Relaxed structures from a DFT study of an adlayer of Me-amd on Al/Ru-terminated RuAl(110)

They can include metastable forms and reference structures, such as a clean host or a free molecule. Learned potentials proposed many of the starting structures, and made any amorphous part.

A slab (Al56C4H9N2Ru56), relaxed in rev-vdW-DF2 with the first 56 atoms held:
127
Lattice="14.6617 0 0 -4.8872 12.0953 0 0 0 25" pbc="T T F"
Al 3.665 0 6
Al 10.996 0 6
Ru 1.222 0.864 6
Ru 8.553 0.864 6
Al 6.109 1.728 6
Al 13.44 1.728 6
Ru 3.665 2.592 6
Ru 10.996 2.592 6
Al 1.222 3.456 6
Al 8.553 3.456 6
Ru -1.222 4.32 6
Ru 6.109 4.32 6
Al 3.665 5.184 6
Al 10.996 5.184 6
Ru 1.222 6.048 6
Ru 8.553 6.048 6
Al -1.222 6.912 6
Al 6.109 6.912 6
Ru 3.665 7.776 6
Ru 10.996 7.776 6
Al 1.222 8.639 6
Al 8.553 8.639 6
Ru -1.222 9.503 6
Ru 6.109 9.503 6
Al -3.665 10.367 6
Al 3.665 10.367 6
Ru 1.222 11.231 6
Ru 8.553 11.231 6
Al 0 0 8.116
Al 7.331 0 8.116
Ru 4.887 0.864 8.116
Ru 12.218 0.864 8.116
Al 2.444 1.728 8.116
Al 9.774 1.728 8.116
Ru 0 2.592 8.116
Ru 7.331 2.592 8.116
Al 4.887 3.456 8.116
Al 12.218 3.456 8.116
Ru 2.444 4.32 8.116
Ru 9.774 4.32 8.116
Al 0 5.184 8.116
Al 7.331 5.184 8.116
Ru -2.444 6.048 8.116
Ru 4.887 6.048 8.116
Al 2.444 6.912 8.116
Al 9.774 6.912 8.116
Ru 0 7.776 8.116
Ru 7.331 7.776 8.116
Al -2.444 8.639 8.116
Al 4.887 8.639 8.116
Ru 2.444 9.503 8.116
Ru 9.774 9.503 8.116
Al 0 10.367 8.116
Al 7.331 10.367 8.116
Ru -2.444 11.231 8.116
Ru 4.887 11.231 8.116
Ru 1.225 0.863 10.21
Ru 8.561 0.857 10.218
Al 6.111 1.725 10.199
Al 13.45 1.734 10.204
Ru 3.667 2.589 10.21
Ru 11.005 2.591 10.21
Al 1.223 3.455 10.212
Al 8.557 3.456 10.205
Ru -1.222 4.32 10.211
Ru 6.109 4.32 10.212
Al 3.661 5.184 10.205
Al 10.995 5.184 10.212
Ru 1.213 6.049 10.212
Ru 8.551 6.05 10.21
Al -1.232 6.906 10.204
Al 6.106 6.915 10.199
Ru 3.655 7.782 10.217
Ru 10.993 7.777 10.21
Al 1.231 8.647 10.224
Al 8.551 8.646 10.202
Ru -1.223 9.494 10.21
Ru 6.104 9.517 10.215
Al -3.666 10.367 10.211
Ru 1.228 11.22 10.216
Ru 8.553 11.24 10.211
Al -1.221 12.088 10.202
Al 6.099 12.089 10.224
Al 3.665 10.368 10.274
Al 7.313 0.018 12.296
Ru 4.878 0.87 12.295
Ru 12.239 0.879 12.285
Al 2.435 1.734 12.337
Al 9.779 1.727 12.31
Ru 0.001 2.595 12.313
Ru 7.322 2.598 12.297
Al 4.877 3.458 12.338
Al 12.22 3.464 12.341
Ru 2.445 4.327 12.307
Ru 9.773 4.314 12.306
Al -0.002 5.178 12.342
Al 7.34 5.182 12.338
Ru 4.896 6.042 12.297
Ru 12.216 6.047 12.313
Al 2.437 6.915 12.315
Al 9.782 6.906 12.337
Ru -0.024 7.764 12.285
Ru 7.339 7.77 12.295
Al -2.458 8.645 12.34
Al 4.906 8.62 12.289
Ru 9.764 9.499 12.305
Al 0.002 10.361 12.307
Al 7.327 10.376 12.313
Ru -2.435 11.237 12.305
Al -4.875 12.091 12.341
Ru 2.478 9.523 12.449
Ru 4.854 11.21 12.449
N 2.723 9.671 14.502
N 4.639 11.019 14.503
H 11.086 0.314 14.677
H 0.887 8.674 14.68
C 3.715 10.297 15.16
C 1.72 8.978 15.326
C 5.63 11.732 15.326
H 2.132 8.062 15.785
H 6.352 11.035 15.788
H 10.04 0.24 16.115
H 1.317 9.629 16.12
C 3.786 10.188 16.666
H 3.401 9.225 17.015
H 4.813 10.288 17.03
H 3.185 10.979 17.145

A slab (Al56C4H9N2Ru56), relaxed in rev-vdW-DF2 with the first 56 atoms held:
127
Lattice="14.6617 0 0 -4.8872 12.0953 0 0 0 25" pbc="T T F"
Al 3.665 0 6
Al 10.996 0 6
Ru 1.222 0.864 6
Ru 8.553 0.864 6
Al 6.109 1.728 6
Al 13.44 1.728 6
Ru 3.665 2.592 6
Ru 10.996 2.592 6
Al 1.222 3.456 6
Al 8.553 3.456 6
Ru -1.222 4.32 6
Ru 6.109 4.32 6
Al 3.665 5.184 6
Al 10.996 5.184 6
Ru 1.222 6.048 6
Ru 8.553 6.048 6
Al -1.222 6.912 6
Al 6.109 6.912 6
Ru 3.665 7.776 6
Ru 10.996 7.776 6
Al 1.222 8.639 6
Al 8.553 8.639 6
Ru -1.222 9.503 6
Ru 6.109 9.503 6
Al -3.665 10.367 6
Al 3.665 10.367 6
Ru 1.222 11.231 6
Ru 8.553 11.231 6
Al 0 0 8.116
Al 7.331 0 8.116
Ru 4.887 0.864 8.116
Ru 12.218 0.864 8.116
Al 2.444 1.728 8.116
Al 9.774 1.728 8.116
Ru 0 2.592 8.116
Ru 7.331 2.592 8.116
Al 4.887 3.456 8.116
Al 12.218 3.456 8.116
Ru 2.444 4.32 8.116
Ru 9.774 4.32 8.116
Al 0 5.184 8.116
Al 7.331 5.184 8.116
Ru -2.444 6.048 8.116
Ru 4.887 6.048 8.116
Al 2.444 6.912 8.116
Al 9.774 6.912 8.116
Ru 0 7.776 8.116
Ru 7.331 7.776 8.116
Al -2.444 8.639 8.116
Al 4.887 8.639 8.116
Ru 2.444 9.503 8.116
Ru 9.774 9.503 8.116
Al 0 10.367 8.116
Al 7.331 10.367 8.116
Ru -2.444 11.231 8.116
Ru 4.887 11.231 8.116
Al 3.653 -0.001 10.202
Al 11.004 0.004 10.203
Ru 1.215 0.865 10.208
Al 6.122 1.74 10.225
Al 13.431 1.735 10.202
Ru 3.663 2.584 10.214
Ru 10.976 2.6 10.241
Al 1.221 3.454 10.211
Ru -1.221 4.326 10.216
Ru 6.107 4.314 10.217
Al 3.668 5.178 10.203
Al 11.001 5.191 10.195
Ru 1.226 6.042 10.211
Ru 8.556 6.037 10.21
Al -1.208 6.919 10.2
Al 6.106 6.911 10.206
Ru 3.664 7.771 10.21
Ru 11.009 7.782 10.204
Al 1.221 8.634 10.211
Al 8.553 8.638 10.203
Ru -1.22 9.507 10.211
Ru 6.105 9.506 10.214
Al -3.663 10.371 10.208
Al 3.652 10.366 10.188
Ru 1.203 11.228 10.188
Ru 8.555 11.229 10.209
Ru 8.575 0.878 10.252
Al 8.536 3.454 10.267
Al 2.39 12.072 12.241
Al 0.003 0.004 12.337
Ru 4.858 0.849 12.293
Ru 12.216 0.865 12.295
Al 2.423 1.734 12.336
Ru -0.014 2.591 12.305
Al 4.912 3.432 12.335
Al 12.215 3.46 12.335
Ru 2.46 4.32 12.305
Al 0.018 5.176 12.345
Al 7.31 5.189 12.311
Ru 4.876 6.025 12.309
Ru -2.416 6.067 12.276
Al 2.439 6.911 12.338
Al 9.783 6.946 12.292
Ru 0.001 7.773 12.312
Ru 7.334 7.776 12.296
Al 4.89 8.599 12.338
Al -2.439 8.653 12.339
Ru 2.454 9.502 12.294
Ru 9.781 9.515 12.303
Al 0.006 10.359 12.34
Al 7.344 10.365 12.339
Ru -2.443 11.238 12.31
Ru 4.89 11.18 12.273
Ru 7.34 2.586 12.415
Ru 9.775 4.38 12.366
Al 9.796 1.73 12.472
N 8.717 2.029 14.19
N 9.641 4.154 14.426
H 3.693 12.026 14.36
H 10.946 5.723 14.855
C 8.402 0.827 14.99
C 8.962 3.155 14.952
H 7.35 0.792 15.319
C 10.063 5.248 15.303
H 9.276 6.02 15.388
H 9.073 0.734 15.858
H 10.333 4.893 16.309
C 8.456 3.214 16.37
H 7.553 2.603 16.483
H 8.208 4.245 16.649
H 9.204 2.841 17.088

A slab (Al56C4H9N2Ru56), relaxed in rev-vdW-DF2 with the first 56 atoms held:
127
Lattice="14.6617 0 0 -4.8872 12.0953 0 0 0 25" pbc="T T F"
Al 3.665 0 6
Al 10.996 0 6
Ru 1.222 0.864 6
Ru 8.553 0.864 6
Al 6.109 1.728 6
Al 13.44 1.728 6
Ru 3.665 2.592 6
Ru 10.996 2.592 6
Al 1.222 3.456 6
Al 8.553 3.456 6
Ru -1.222 4.32 6
Ru 6.109 4.32 6
Al 3.665 5.184 6
Al 10.996 5.184 6
Ru 1.222 6.048 6
Ru 8.553 6.048 6
Al -1.222 6.912 6
Al 6.109 6.912 6
Ru 3.665 7.776 6
Ru 10.996 7.776 6
Al 1.222 8.639 6
Al 8.553 8.639 6
Ru -1.222 9.503 6
Ru 6.109 9.503 6
Al -3.665 10.367 6
Al 3.665 10.367 6
Ru 1.222 11.231 6
Ru 8.553 11.231 6
Al 0 0 8.116
Al 7.331 0 8.116
Ru 4.887 0.864 8.116
Ru 12.218 0.864 8.116
Al 2.444 1.728 8.116
Al 9.774 1.728 8.116
Ru 0 2.592 8.116
Ru 7.331 2.592 8.116
Al 4.887 3.456 8.116
Al 12.218 3.456 8.116
Ru 2.444 4.32 8.116
Ru 9.774 4.32 8.116
Al 0 5.184 8.116
Al 7.331 5.184 8.116
Ru -2.444 6.048 8.116
Ru 4.887 6.048 8.116
Al 2.444 6.912 8.116
Al 9.774 6.912 8.116
Ru 0 7.776 8.116
Ru 7.331 7.776 8.116
Al -2.444 8.639 8.116
Al 4.887 8.639 8.116
Ru 2.444 9.503 8.116
Ru 9.774 9.503 8.116
Al 0 10.367 8.116
Al 7.331 10.367 8.116
Ru -2.444 11.231 8.116
Ru 4.887 11.231 8.116
Ru 8.557 0.872 10.213
Al 6.095 1.716 10.226
Al 13.447 1.724 10.198
Ru 3.66 2.59 10.23
Ru 10.996 2.585 10.202
Al 1.216 3.46 10.199
Al 8.552 3.453 10.201
Ru -1.228 4.323 10.21
Ru 6.115 4.321 10.197
Al 3.679 5.193 10.179
Al 10.985 5.174 10.208
Ru 8.542 6.042 10.209
Ru 1.224 6.055 10.209
Al -1.224 6.91 10.209
Al 6.106 6.913 10.21
Ru 3.67 7.788 10.205
Ru 10.983 7.76 10.197
Al 1.229 8.643 10.208
Al 8.541 8.635 10.202
Ru -1.215 9.504 10.219
Ru 6.109 9.506 10.209
Al -3.67 10.347 10.184
Al 3.671 10.379 10.196
Ru 1.232 11.239 10.207
Ru 8.567 11.237 10.249
Al 6.111 12.09 10.208
Ru 1.236 0.844 10.283
Al -1.215 12.083 10.268
Al 7.282 0.045 12.333
Ru 12.258 0.846 12.294
Al 9.791 1.715 12.335
Al 2.344 1.933 12.318
Ru 7.335 2.602 12.295
Ru -0.091 2.688 12.292
Al 12.133 3.438 12.343
Al 4.907 3.475 12.287
Ru 9.725 4.309 12.31
Ru 2.436 4.467 12.264
Al 7.294 5.192 12.345
Ru 12.204 5.995 12.303
Ru 4.855 6.052 12.3
Al 9.767 6.893 12.329
Al 2.441 7.017 12.346
Ru 0 7.789 12.302
Ru 7.324 7.771 12.305
Al -2.456 8.53 12.3
Al 4.905 8.638 12.338
Ru 9.755 9.476 12.263
Ru 2.486 9.555 12.305
Al 0.066 10.351 12.299
Al 7.31 10.366 12.345
Ru 4.865 11.235 12.305
Ru 4.806 0.857 12.415
Al -0.013 5.238 12.363
Ru -2.406 11.014 12.388
Al 0.093 0.099 12.473
N 3.173 1.217 13.893
N -3.579 11.743 14.063
C -2.205 12.007 14.247
H 9.503 10.417 14.539
H 3.577 3.13 14.689
C -4.215 10.786 14.991
C 3.447 2.097 15.053
H -3.589 9.914 15.22
H -0.409 11.581 15.337
H -1.571 10.248 15.377
C -1.478 11.34 15.401
H 4.362 1.806 15.592
H 2.59 2.086 15.748
H -4.483 11.304 15.929
H -1.859 11.697 16.374

A slab (Al56C4H9N2Ru56), relaxed in rev-vdW-DF2 with the first 56 atoms held:
127
Lattice="14.6617 0 0 -4.8872 12.0953 0 0 0 25" pbc="T T F"
Al 3.665 0 6
Al 10.996 0 6
Ru 1.222 0.864 6
Ru 8.553 0.864 6
Al 6.109 1.728 6
Al 13.44 1.728 6
Ru 3.665 2.592 6
Ru 10.996 2.592 6
Al 1.222 3.456 6
Al 8.553 3.456 6
Ru -1.222 4.32 6
Ru 6.109 4.32 6
Al 3.665 5.184 6
Al 10.996 5.184 6
Ru 1.222 6.048 6
Ru 8.553 6.048 6
Al -1.222 6.912 6
Al 6.109 6.912 6
Ru 3.665 7.776 6
Ru 10.996 7.776 6
Al 1.222 8.639 6
Al 8.553 8.639 6
Ru -1.222 9.503 6
Ru 6.109 9.503 6
Al -3.665 10.367 6
Al 3.665 10.367 6
Ru 1.222 11.231 6
Ru 8.553 11.231 6
Al 0 0 8.116
Al 7.331 0 8.116
Ru 4.887 0.864 8.116
Ru 12.218 0.864 8.116
Al 2.444 1.728 8.116
Al 9.774 1.728 8.116
Ru 0 2.592 8.116
Ru 7.331 2.592 8.116
Al 4.887 3.456 8.116
Al 12.218 3.456 8.116
Ru 2.444 4.32 8.116
Ru 9.774 4.32 8.116
Al 0 5.184 8.116
Al 7.331 5.184 8.116
Ru -2.444 6.048 8.116
Ru 4.887 6.048 8.116
Al 2.444 6.912 8.116
Al 9.774 6.912 8.116
Ru 0 7.776 8.116
Ru 7.331 7.776 8.116
Al -2.444 8.639 8.116
Al 4.887 8.639 8.116
Ru 2.444 9.503 8.116
Ru 9.774 9.503 8.116
Al 0 10.367 8.116
Al 7.331 10.367 8.116
Ru -2.444 11.231 8.116
Ru 4.887 11.231 8.116
Al 11.006 0.003 10.218
Ru 1.217 0.862 10.205
Ru 8.566 0.869 10.201
Al 6.131 1.722 10.195
Al 13.439 1.722 10.208
Ru 3.675 2.575 10.219
Ru 11.003 2.595 10.211
Al 1.236 3.458 10.172
Al 8.561 3.464 10.196
Ru -1.22 4.311 10.217
Ru 6.114 4.319 10.22
Al 10.995 5.182 10.206
Ru 8.55 6.054 10.212
Al -1.225 6.897 10.198
Al 6.083 6.888 10.233
Ru 10.993 7.771 10.205
Al 1.209 8.638 10.201
Al 8.556 8.638 10.206
Ru -1.229 9.497 10.204
Ru 6.124 9.503 10.194
Al -3.671 10.365 10.211
Al 3.682 10.369 10.187
Ru 1.226 11.229 10.205
Ru 8.554 11.228 10.212
Al -1.228 12.081 10.208
Al 3.667 5.181 10.284
Ru 1.232 6.041 10.257
Ru 3.651 7.765 10.256
Al 4.946 3.394 12.238
Al 0.01 0.031 12.346
Al 7.365 0.062 12.34
Ru 4.925 0.836 12.285
Ru 12.247 0.872 12.318
Al 2.466 1.656 12.322
Al 9.819 1.714 12.338
Ru 0.044 2.639 12.271
Ru 7.386 2.606 12.298
Ru 9.764 4.319 12.301
Al -0.01 5.226 12.346
Al 7.309 5.214 12.33
Ru 12.205 6.05 12.305
Al 9.759 6.921 12.337
Ru -0.094 7.826 12.292
Ru 7.322 7.795 12.293
Al -2.517 8.64 12.343
Al 4.898 8.642 12.269
Ru 9.738 9.518 12.313
Ru 2.409 9.621 12.263
Al 7.309 10.381 12.345
Ru -2.461 11.209 12.309
Ru 4.879 11.219 12.301
Al 12.23 3.454 12.35
Ru 2.437 4.241 12.45
Al 2.318 7.05 12.364
Al -0.039 10.379 12.354
Ru 4.823 5.995 12.486
N 4.072 4.404 13.908
N 3.315 6.634 13.937
C 2.946 5.253 14.209
H 5.404 2.917 14.665
H 3.942 8.464 14.767
C 4.592 3.573 15.024
C 3.699 7.443 15.104
H 3.801 2.937 15.447
C 2.118 4.99 15.445
H 1.248 5.664 15.437
H 1.741 3.96 15.46
H 4.584 7.028 15.613
H 5 4.236 15.803
H 2.864 7.521 15.82
H 2.683 5.173 16.377

A slab (Al56C4H9N2Ru56), relaxed in rev-vdW-DF2 with the first 56 atoms held:
127
Lattice="14.6617 0 0 -4.8872 12.0953 0 0 0 25" pbc="T T F"
Al 3.665 0 6
Al 10.996 0 6
Ru 1.222 0.864 6
Ru 8.553 0.864 6
Al 6.109 1.728 6
Al 13.44 1.728 6
Ru 3.665 2.592 6
Ru 10.996 2.592 6
Al 1.222 3.456 6
Al 8.553 3.456 6
Ru -1.222 4.32 6
Ru 6.109 4.32 6
Al 3.665 5.184 6
Al 10.996 5.184 6
Ru 1.222 6.048 6
Ru 8.553 6.048 6
Al -1.222 6.912 6
Al 6.109 6.912 6
Ru 3.665 7.776 6
Ru 10.996 7.776 6
Al 1.222 8.639 6
Al 8.553 8.639 6
Ru -1.222 9.503 6
Ru 6.109 9.503 6
Al -3.665 10.367 6
Al 3.665 10.367 6
Ru 1.222 11.231 6
Ru 8.553 11.231 6
Al 0 0 8.116
Al 7.331 0 8.116
Ru 4.887 0.864 8.116
Ru 12.218 0.864 8.116
Al 2.444 1.728 8.116
Al 9.774 1.728 8.116
Ru 0 2.592 8.116
Ru 7.331 2.592 8.116
Al 4.887 3.456 8.116
Al 12.218 3.456 8.116
Ru 2.444 4.32 8.116
Ru 9.774 4.32 8.116
Al 0 5.184 8.116
Al 7.331 5.184 8.116
Ru -2.444 6.048 8.116
Ru 4.887 6.048 8.116
Al 2.444 6.912 8.116
Al 9.774 6.912 8.116
Ru 0 7.776 8.116
Ru 7.331 7.776 8.116
Al -2.444 8.639 8.116
Al 4.887 8.639 8.116
Ru 2.444 9.503 8.116
Ru 9.774 9.503 8.116
Al 0 10.367 8.116
Al 7.331 10.367 8.116
Ru -2.444 11.231 8.116
Ru 4.887 11.231 8.116
Al 13.442 1.723 10.129
Al 3.679 5.203 10.139
Al 3.69 0.009 10.191
Ru 8.55 0.874 10.212
Al 6.096 1.733 10.213
Ru 10.995 2.584 10.216
Al 8.555 3.458 10.191
Ru 6.115 4.32 10.211
Al 10.999 5.175 10.214
Ru 8.552 6.044 10.208
Al -1.221 6.91 10.195
Al 6.111 6.911 10.21
Ru 3.67 7.789 10.198
Ru 10.994 7.769 10.206
Al 1.222 8.639 10.205
Al 8.547 8.633 10.199
Ru -1.224 9.51 10.205
Ru 6.107 9.498 10.217
Al -3.677 10.355 10.204
Al 3.676 10.379 10.2
Ru 1.233 11.233 10.207
Ru 8.537 11.222 10.194
Al 6.095 12.087 10.209
Ru 1.253 0.867 10.268
Ru 3.635 2.608 10.256
Al 1.2 3.439 10.279
Ru -1.205 4.31 10.28
Ru 1.216 6.025 10.255
Al 7.32 0.045 12.342
Ru 4.862 0.853 12.315
Ru 12.275 0.918 12.256
Al 9.81 1.698 12.349
Ru 7.37 2.617 12.299
Al 4.934 3.41 12.347
Al 12.153 3.541 12.347
Ru 9.723 4.303 12.307
Ru 2.544 4.404 12.323
Al 7.288 5.222 12.339
Ru 4.828 6.003 12.277
Ru -2.443 6.104 12.303
Al 9.764 6.868 12.341
Al 2.415 7.027 12.285
Ru -0.055 7.816 12.288
Ru 7.334 7.792 12.306
Al -2.485 8.675 12.345
Ru 9.734 9.441 12.307
Ru 2.478 9.556 12.297
Al 0.048 10.368 12.342
Al 7.314 10.412 12.345
Ru -2.383 11.226 12.273
Ru 4.871 11.224 12.316
Al 9.8 11.946 12.269
Ru -0.131 2.418 12.418
Al 4.896 8.605 12.351
Al 2.453 1.78 12.494
Al -0.006 5.225 12.459
N 1.12 4.534 13.933
N 1.245 2.096 14.074
C 0.487 3.267 14.253
H 1.649 0.12 14.675
H 2.001 6.246 14.811
C 1.14 1.018 15.073
C 1.66 5.246 15.113
H 0.104 0.741 15.319
H -1.114 4.232 15.314
H 13.463 2.461 15.363
C -0.512 3.316 15.394
H 2.517 4.703 15.544
H 0.885 5.375 15.886
H 1.666 1.329 15.991
H -0.008 3.317 16.377

A slab (Al56C8H18N4Ru56), relaxed in rev-vdW-DF2 with the first 56 atoms held:
142
Lattice="14.6617 0 0 -4.8872 12.0953 0 0 0 25" pbc="T T F"
Al 3.665 0 6
Al 10.996 0 6
Ru 1.222 0.864 6
Ru 8.553 0.864 6
Al 6.109 1.728 6
Al 13.44 1.728 6
Ru 3.665 2.592 6
Ru 10.996 2.592 6
Al 1.222 3.456 6
Al 8.553 3.456 6
Ru -1.222 4.32 6
Ru 6.109 4.32 6
Al 3.665 5.184 6
Al 10.996 5.184 6
Ru 1.222 6.048 6
Ru 8.553 6.048 6
Al -1.222 6.912 6
Al 6.109 6.912 6
Ru 3.665 7.776 6
Ru 10.996 7.776 6
Al 1.222 8.639 6
Al 8.553 8.639 6
Ru -1.222 9.503 6
Ru 6.109 9.503 6
Al -3.665 10.367 6
Al 3.665 10.367 6
Ru 1.222 11.231 6
Ru 8.553 11.231 6
Al 0 0 8.116
Al 7.331 0 8.116
Ru 4.887 0.864 8.116
Ru 12.218 0.864 8.116
Al 2.444 1.728 8.116
Al 9.774 1.728 8.116
Ru 0 2.592 8.116
Ru 7.331 2.592 8.116
Al 4.887 3.456 8.116
Al 12.218 3.456 8.116
Ru 2.444 4.32 8.116
Ru 9.774 4.32 8.116
Al 0 5.184 8.116
Al 7.331 5.184 8.116
Ru -2.444 6.048 8.116
Ru 4.887 6.048 8.116
Al 2.444 6.912 8.116
Al 9.774 6.912 8.116
Ru 0 7.776 8.116
Ru 7.331 7.776 8.116
Al -2.444 8.639 8.116
Al 4.887 8.639 8.116
Ru 2.444 9.503 8.116
Ru 9.774 9.503 8.116
Al 0 10.367 8.116
Al 7.331 10.367 8.116
Ru -2.444 11.231 8.116
Ru 4.887 11.231 8.116
Al 3.674 0.003 10.22
Ru 1.223 0.855 10.21
Ru 8.557 0.869 10.219
Al 13.449 1.734 10.208
Ru 3.672 2.579 10.214
Ru 11.005 2.599 10.209
Al 1.226 3.45 10.206
Al 8.545 3.451 10.221
Ru -1.217 4.319 10.21
Ru 6.117 4.315 10.219
Al 3.664 5.18 10.195
Al 11.006 5.19 10.206
Ru 1.215 6.046 10.21
Ru 8.56 6.049 10.21
Al -1.231 6.905 10.206
Al 6.11 6.915 10.195
Ru 3.655 7.779 10.216
Ru 10.991 7.776 10.209
Al 1.229 8.645 10.222
Al 8.548 8.645 10.206
Ru -1.23 9.496 10.209
Ru 6.104 9.518 10.211
Al -3.675 10.362 10.208
Ru 1.217 11.226 10.219
Ru 8.551 11.24 10.21
Al 6.1 12.094 10.221
Al 6.109 1.729 10.263
Al 3.665 10.367 10.262
Al 0 0 12.345
Ru 12.234 0.879 12.288
Al 2.448 1.724 12.31
Al 9.779 1.732 12.29
Ru 0.017 2.599 12.311
Al 4.87 3.465 12.293
Al 12.238 3.458 12.342
Ru 2.445 4.334 12.298
Ru 9.802 4.328 12.285
Al -0.006 5.182 12.343
Al 7.35 5.171 12.312
Ru -2.444 6.049 12.32
Ru 4.887 6.046 12.291
Al 2.424 6.923 12.316
Al 9.78 6.913 12.342
Ru -0.029 7.769 12.286
Ru 7.331 7.761 12.298
Al -2.464 8.639 12.342
Al 4.909 8.622 12.28
Ru 9.757 9.497 12.311
Al -0.003 10.361 12.29
Al 7.328 10.372 12.312
Ru -2.461 11.219 12.287
Al 2.448 12.089 12.251
Ru 4.919 0.879 12.436
Ru 7.299 2.567 12.44
Ru 2.48 9.52 12.444
Ru 4.861 11.209 12.44
N 5.234 0.923 14.487
N 7.15 2.274 14.489
N 2.702 9.709 14.5
N 4.621 11.058 14.498
H 11.016 0.403 14.709
H 8.668 3.704 14.692
H 0.836 8.78 14.72
H -1.512 12.07 14.682
C 6.248 1.517 15.138
C 3.721 10.3 15.148
C 4.239 0.221 15.312
C 8.144 2.972 15.319
C 1.727 8.982 15.327
C 5.636 11.732 15.321
H 8.906 2.278 15.719
H 2.123 8.007 15.664
H 6.419 11.031 15.661
H -0.252 11.365 15.713
H 10.082 0.132 16.203
H 3.885 0.844 16.151
H 7.675 3.513 16.158
H 1.418 9.564 16.213
C 6.379 1.328 16.635
C 3.879 10.074 16.638
H 3.506 9.086 16.927
H 4.929 10.133 16.939
H 5.975 0.361 16.95
H 7.426 1.378 16.952
H 5.83 2.11 17.186
H 3.321 10.823 17.225

A slab (Al56C8H18N4Ru56), relaxed in rev-vdW-DF2 with the first 56 atoms held:
142
Lattice="14.6617 0 0 -4.8872 12.0953 0 0 0 25" pbc="T T F"
Al 3.665 0 6
Al 10.996 0 6
Ru 1.222 0.864 6
Ru 8.553 0.864 6
Al 6.109 1.728 6
Al 13.44 1.728 6
Ru 3.665 2.592 6
Ru 10.996 2.592 6
Al 1.222 3.456 6
Al 8.553 3.456 6
Ru -1.222 4.32 6
Ru 6.109 4.32 6
Al 3.665 5.184 6
Al 10.996 5.184 6
Ru 1.222 6.048 6
Ru 8.553 6.048 6
Al -1.222 6.912 6
Al 6.109 6.912 6
Ru 3.665 7.776 6
Ru 10.996 7.776 6
Al 1.222 8.639 6
Al 8.553 8.639 6
Ru -1.222 9.503 6
Ru 6.109 9.503 6
Al -3.665 10.367 6
Al 3.665 10.367 6
Ru 1.222 11.231 6
Ru 8.553 11.231 6
Al 0 0 8.116
Al 7.331 0 8.116
Ru 4.887 0.864 8.116
Ru 12.218 0.864 8.116
Al 2.444 1.728 8.116
Al 9.774 1.728 8.116
Ru 0 2.592 8.116
Ru 7.331 2.592 8.116
Al 4.887 3.456 8.116
Al 12.218 3.456 8.116
Ru 2.444 4.32 8.116
Ru 9.774 4.32 8.116
Al 0 5.184 8.116
Al 7.331 5.184 8.116
Ru -2.444 6.048 8.116
Ru 4.887 6.048 8.116
Al 2.444 6.912 8.116
Al 9.774 6.912 8.116
Ru 0 7.776 8.116
Ru 7.331 7.776 8.116
Al -2.444 8.639 8.116
Al 4.887 8.639 8.116
Ru 2.444 9.503 8.116
Ru 9.774 9.503 8.116
Al 0 10.367 8.116
Al 7.331 10.367 8.116
Ru -2.444 11.231 8.116
Ru 4.887 11.231 8.116
Al 3.674 0.002 10.22
Ru 1.223 0.855 10.211
Ru 8.555 0.867 10.22
Al 13.449 1.734 10.208
Ru 3.67 2.578 10.212
Ru 11.006 2.6 10.207
Al 1.226 3.45 10.206
Al 8.545 3.45 10.221
Ru -1.217 4.32 10.209
Ru 6.119 4.317 10.217
Al 3.664 5.18 10.195
Al 11.005 5.19 10.206
Ru 1.215 6.047 10.211
Ru 8.559 6.049 10.211
Al -1.231 6.905 10.206
Al 6.11 6.916 10.195
Ru 3.655 7.779 10.217
Ru 10.991 7.776 10.209
Al 1.229 8.645 10.221
Al 8.548 8.646 10.206
Ru -1.232 9.496 10.207
Ru 6.104 9.518 10.212
Al -3.675 10.362 10.208
Ru 1.219 11.228 10.22
Ru 8.551 11.24 10.211
Al 6.1 12.094 10.22
Al 6.109 1.73 10.262
Al 3.665 10.366 10.262
Al 0 0 12.345
Al 7.33 0.001 12.259
Ru 12.234 0.88 12.288
Al 2.447 1.723 12.314
Al 9.778 1.733 12.282
Ru 0.017 2.6 12.311
Al 4.867 3.471 12.284
Al 12.238 3.458 12.342
Ru 2.444 4.335 12.298
Ru 9.804 4.326 12.285
Al -0.006 5.183 12.343
Al 7.351 5.171 12.318
Ru -2.444 6.048 12.319
Ru 4.887 6.048 12.292
Al 2.423 6.925 12.318
Al 9.78 6.913 12.343
Ru -0.03 7.77 12.285
Ru 7.33 7.762 12.298
Al -2.465 8.638 12.342
Al 4.906 8.626 12.284
Ru 9.756 9.496 12.311
Al -0.005 10.363 12.282
Al 7.326 10.374 12.314
Ru -2.46 11.216 12.288
Ru 4.915 0.885 12.436
Ru 7.295 2.573 12.441
Ru 2.478 9.524 12.441
Ru 4.859 11.212 12.435
N 5.179 0.998 14.492
N 7.1 2.342 14.496
N 2.669 9.76 14.495
N 4.59 11.105 14.491
H 11.018 0.42 14.676
H 8.957 3.296 14.689
H 0.813 8.804 14.687
H -1.247 11.681 14.678
C 6.101 1.723 15.148
C 3.665 10.384 15.148
C 4.183 0.296 15.316
C 8.104 3.03 15.324
C 1.663 9.076 15.324
C 5.584 11.81 15.315
H 3.437 0.994 15.738
H 6.327 11.114 15.745
H 7.707 3.969 15.752
H 2.06 8.141 15.758
H 10.001 0.287 16.134
H 8.472 2.39 16.145
H 1.291 9.72 16.139
H -0.237 11.825 16.14
C 6 1.86 16.653
C 3.761 10.256 16.654
H 4.958 1.82 16.986
H 6.423 2.808 16.997
H 3.336 9.309 17.002
H 4.801 10.299 16.991
H 6.542 1.048 17.168
H 3.215 11.07 17.161
